r2SCAN-D4/SMD//B3LYP-D4 with no outer waters run on aqueous conversion of [Ce(HSO4)(H2O)7]²⁺ (square antiprismatic, doublet, ligand bound by 1 sulfuryl O, protonated at sulfuryl O) to [Ce(HSO4)(H2O)8]²⁺ (tricapped trigonal prismatic, doublet, ligand bound by 1 sulfuryl O, protonated at sulfuryl O), balanced by liquid water; ligand, in any protonation state: sulfate (remark: not checked against measurements; Ce's f orbital was held fixed, which can move it by several kJ/mol) finished: standard-state Gibbs free energy change (25 °C) = -1.1 kJ mol⁻¹
rev-vdW-DF2 run on the reaction N2H4* → NH2NH* + H* on Mo(110) precovered with 7.1 F per nm², 1.12 nm² cell (remark: this method missed its lab check on clean surfaces' barriers; the layer rearranges into a higher form than its reference, and a lower one may exist) finished: forward barrier E_a,fwd, referenced to the adsorbed reactant = 0.93 eV, activation barrier for the back reaction starting from separately adsorbed products = 1.56 eV, difference in gas-referenced transition-state energy between the covered and clean surfaces (covered − clean) = 0.25 eV
r2SCAN+rVV10 run on an adatom of Te on free-standing monolayer 2H-MoTe2 (remark: not checked against measurements) finished: binding energy of the free neutral atom to the sheet (positive if bound) = 1.35 eV
optB88-vdW//r2SCAN+rVV10 run on bare (100) face of TiN, reaction [C4H10N]* + Ru(tmm)(CO)3 → [C4H10N]Ru(tmm)(CO)2* + CO (Ru(tmm)(CO)3 = tricarbonyl(trimethylenemethane)ruthenium) at a full inhibitor layer of butylamine (bound by BuNH2 → C4H10N* + ½ H2; 5.6 per nm²), less one molecule per cell,, supercell area of 1.78 nm² (remark: not checked against measurements) finished: reaction energy to the adsorbed products, relative to the separated reactants = 1.26 eV
transition-state theory on rev-vdW-DF2//r2SCAN+rVV10 run on β-Si3N4(0001) surface with OH and NH densities of 6.0 and 6.0 nm⁻², respectively, reaction BuSH → SBu* + H* (by S-H scission, opening one of the surface's Si-N bonds; BuSH = butanethiol), 1.50 nm² supercell, gas pressure 10 Pa (remark: this method missed its lab check on sticking probabilities; a higher saddle may lie on the way; a lower path may exist; the product can fall back, so it assumes a further step that takes 1 s; the slab has a lower form; with estimated vibrations) finished: log10(r_net / s⁻¹) per site at 150 °C, competing reactions neglected = -28.3, log10(r_net / s⁻¹) per site at 250 °C, competing reactions neglected = -25.7, log10(r_net / s⁻¹) per site at 350 °C, competing reactions neglected = -24.0, log10(r_net / s⁻¹) per site at 450 °C, competing reactions neglected = -22.7
r2SCAN meta-GGA run on cubic nickel monoaluminide (space group Pm-3m), H_i migration, H surrounded by 1 Ni and 2 Al at the rate-determining saddle point for three-dimensional diffusion finished: d_min(H-Ni) = 1.53 Å, d_min(H-Al) = 1.73 Å, distance from H to the nearest ideal Ni lattice site = 1.48 Å, jump length of H = 2.02 Å
LAK run on Ti2AlN (space group P63/mmc), r2SCAN structure finished: ballistic-limit conductance per cross-sectional area, current crossing the (0001) plane = 0.476 ×10¹⁵ S/m², ballistic-limit conductance per cross-sectional area, current crossing the (10-10) plane = 0.534 ×10¹⁵ S/m², ballistic-limit conductance per cross-sectional area, current crossing the (11-20) plane = 0.536 ×10¹⁵ S/m², ballistic-limit conductance per cross-sectional area, current crossing the (10-11) plane = 0.548 ×10¹⁵ S/m²
a collision-limit estimate on CCSD(T)//PBE0-D3(BJ) run on gas-phase reaction Al(NMe2) → Al + NMe2 (remark: not checked against measurements) finished: log10 of the upper limit to the high-pressure-limit rate constant (s⁻¹) at 200 °C = -23.4, log10 of the upper limit to the high-pressure-limit rate constant (s⁻¹) at 300 °C = -16.4, log10 of the upper limit to the high-pressure-limit rate constant (s⁻¹) at 400 °C = -11.4
transition-state theory on optB88-vdW//r2SCAN+rVV10 run on amorphous HfO2 with 6.7 OH/nm², reaction [C4H9S]* + Hf(OtBu)4 → OtBu* + [C4H9S]Hf(OtBu)3 (Hf(OtBu)4 = tetrakis(tert-butoxo)hafnium) at a full inhibitor layer of butanethiol (bound by BuSH + OH* → C4H9S* + H2O; 3.3 per nm²), less one molecule per cell,, 1.19 nm² supercell, gas pressure 10 Pa (remark: not checked against measurements; crowded by its periodic images; in the adsorbed product the ligand only bridges to the surface; no saddle was found; one patch of a glass that a learned potential made; the products lie above the transition state; with estimated vibrations) finished: log10(r_net / s⁻¹) per site at 150 °C, competing reactions neglected = -12.3, log10(r_net / s⁻¹) per site at 250 °C, competing reactions neglected = -9.6, log10(r_net / s⁻¹) per site at 350 °C, competing reactions neglected = -7.8
PBE0-D3(BJ)//ωB97X-D3(BJ) run on gas-phase dissociative ionization e⁻ + Ir(thd)(CO) → Ir(thd) + CO⁺ + 2 e⁻, thd: 2,2,6,6-tetramethyl-3,5-heptanedionato (remark: not checked against measurements) finished: thermochemical threshold E_th(0 K) = 17.25 eV
r2SCAN+rVV10//rev-vdW-DF2 run on CH3N(ads) → CH2N(ads) + H(ads) on Al-terminated γ-TiAl(110) (remark: not checked against measurements; the slab's lower magnetic state isn't used) finished: energy change of the surface reaction, each species adsorbed on its own = -0.17 eV
r2SCAN on r2SCAN+rVV10 geometries run on bare Si(100) in the p(2×2) buckled-dimer reconstruction, reacted SiH3(NEt2) (split into SiH3 (on Si) and C4H10N (on Si)), at a coverage of 0.85/nm² (remark: other products may be lower) finished: adsorption-induced vacuum level shift ΔE_vac (relative to the surface without adsorbate) = -0.51 eV
HSE06-D3(BJ)//r2SCAN+rVV10 run on CuCl2(001), reaction Cu* + 2 Cl* + NH3(g) → Cu vacancy + CuCl2(NH3)(g) at a top Cu atom (originally bonded to 4 Cl), 1.67 nm² cell (remark: not checked against measurements; a lower magnetic state may exist; its electronic state is in doubt) finished: energy change of the overall reaction per etched atom = 2.32 eV
r2SCAN-D4//ωB97X-D3(BJ) run on dissociative (e,2e) reaction of gas-phase BCl2(NCO) leading to neutral BCl(NCO) and the Cl⁺ ion (remark: not checked against measurements) finished: thermochemical threshold E_th(0 K) = 17.95 eV
ωB97M-V//ωB97X-D3(BJ) run on the gas-phase dissociation RuO2 → RuO + O (remark: not checked against measurements) finished: bond dissociation energy D_0 = 5.22 eV
r2SCAN on r2SCAN+rVV10 geometries run on unsupported 6-cation-layer (100) slab cleaved from ferroelectric o-Hf0.5Zr0.5O2 (Pca21), polar axis c, Hf and Zr in alternate planes, 1×2 cell, bare, doped with 1 Si for Hf per 51 Å² cell, dopants in the second cation layer at the face with the lower vacuum level before doping (remark: the same calculation in r2SCAN+rVV10 missed its lab check; the doped film is only metastable; includes the doped film's leaving its phase with the dopants in the middle) finished: dopant segregation energy referenced to the film's central layers (negative when segregation is favoured) = 0.159 eV per Si
r2SCAN+rVV10 run on vacancy-compensated Er-doped Pca2₁ HfO2, Er on 6.25% of cation sites and vacancies on 1.56% of O sites, fully relaxed Hf30Er2O63 supercell, one special quasi-random structure (remark: not checked against measurements) finished: polycrystalline bulk modulus in the Hill approximation = 221 GPa, Hill-averaged shear modulus = 111 GPa
HSE06 on r2SCAN geometries run on amorphous InGaZnO4 with a low mass density of 5.53 g cm⁻³, O atom (bonded to 1 In, 1 Ga and 1 Zn; 3.12 Å from the defect) at interstitial H (charge -1; as a hydroxyl; nearest metals Ga at 2.4 Å, In at 2.6 Å, In at 2.7 Å, Ga at 2.7 Å and Ga at 2.9 Å) (remark: such values missed their lab check; a learned potential made the glass; metals trap two of the electrons, and in HSE06 such forms are almost never as stable as charge +1) finished: ¹⁷O quadrupolar coupling constant C_Q = -5.00 MHz
r2SCAN+rVV10 run on GaF3(01-12) at its fivefold site, reaction Ga* + 3 F* + 2 Al(CH3)3(g) → Ga vacancy + GaF(CH3)2(g) + 2 AlF(CH3)2(g) at a top Ga atom (originally bonded to 5 F), cell area 2.01 nm² (remark: this method missed its lab check on which materials etch) finished: energy change of the overall reaction per etched atom = 2.04 eV
r2SCAN meta-GGA run on Y on Hf's site near the interface of monoclinic HfO2(001) on amorphous SiO2, site 0.9 Å inside monoclinic HfO2, counted from interface 2, coordinated to 7 O (remark: one site in one model; the same calculation in HSE06 missed its lab check) finished: effective correlation energy U_eff at charge state 0 = 0.26 eV
B2GP-PLYP-D3(BJ)//ωB97X-D3(BJ) run on gaseous WF(OH), name: fluoro(hydroxo)tungsten (remark: the singlet is spin-contaminated, so the true gap is probably about twice this; a ground state's spin is unsure) finished: ΔE(triplet → singlet) excluding zero-point energy = 0.28 eV
r2SCAN + Boltzmann transport with a constant relaxation time run on SrTl2 (space group P63/mmc), r2SCAN structure (remark: this method missed its lab check on Hall coefficients for a constant mean free path) finished: initial slope dρ_H/dB of the ordinary Hall resistivity for B ∥ a at 295 K (negative if electron-like) = -26.6 ×10⁻¹⁰ m³/C, low-field ordinary Hall coeff. (295 K, B ∥ c, n-type negative) = -24.4 ×10⁻¹⁰ m³/C, orientationally averaged weak-field ordinary Hall coefficient at 295 K = -25.9 ×10⁻¹⁰ m³/C
r2SCAN meta-GGA run on wurtzite AlN with Ca on 16.7% of the cation sites and Ta on 8.33% of the cation sites, stress-free, one quasi-random Al36Ca8Ta4N48 cell, single domain (remark: not checked against measurements) finished: stiffness coefficient C11 = 288 GPa, stiffness coefficient C12 = 123 GPa, stiffness coefficient C13 = 110 GPa, stiffness coefficient C33 = 250 GPa, stiffness coefficient C44 = 84 GPa
PBE0-D3(BJ) run on gas-phase reaction La(OtBu)3 → La(OH)(OtBu)2 + Me2C=CH2 finished: absolute wavenumber of the transition state's imaginary normal mode = 1237 1/cm, r‡(C···H), breaking = 1.622 Å, r‡(O···C), breaking = 1.632 Å, forming O-H bond length in the transition state = 1.096 Å